Calculated properties

[HSE06@PBE] tetragonal Pb2ZnF6 [I4/mmm, no. 139]: calculated smallest direct gap = 6.272 eV
[optB88-vdW] trigonal W2Mo2SeTe7 [P3m1, no. 156], -3% biaxial strain parallel to (0001), zero out-of-plane strain: mean electron mass = 0.59 m_e
[HSE06@PBE] Ge8SSe7 [Cm], +1.6% biaxial strain in the (001) plane: calculated smallest direct gap = 1.562 eV
[r²SCAN] Pt2Ge [P63/mmc]: density = 16.33 g/cm³, mean distance to the nearest neighbour = 2.565 Å, lattice constant a = 4.179 Å, lattice constant c = 6.223 Å, mean distance from the Pt site to its first shell of neighbours = 2.854 Å
[rev-vdW-DF2] monoclinic WMo3Se2Te6 [Cm, no. 8], under uniaxial strain of -1% in the [010] direction: volume = 24.1 Å³/atom
[PET-OMat-S (machine-learned potential)] monoclinic Pt3NiGeSi3 [Pm, no. 6]: bulk modulus = 159 GPa
[SCAN] hexagonal HfV4C3 [P63/mmc, no. 194], under 7.5 GPa: calculated band gap = 0.00 eV
[PET-OMat-S (machine-learned potential)] cubic CoCuAl2 [Fm-3m, no. 225]: energy of formation = -0.37 eV/atom